The band of the bend of CH bonded to two C and Mg (mixed with the C-C stretch of CH bonded to two C and Mg; the highest in wavenumber of 4 such; 2 modes per cell) at the reacting site after the step O-SiMe3* + MgCp2 → O-Mg(C5H5)* + Si(C5H5)Me3 (earlier: SiMe3(NMe2) binds at O-H and loses NMe2 as HNMe2) on alpha-cristobalite SiO2 (101) surface carrying 4.9 × 10¹⁴ single silanols/cm² (1.6 nm² cell) was studied in rev-vdW-DF2 (remark: such values missed their lab check in r2SCAN+rVV10; the product may have lower forms), where its intensity-weighted band center in the harmonic approximation equals 1044 1/cm.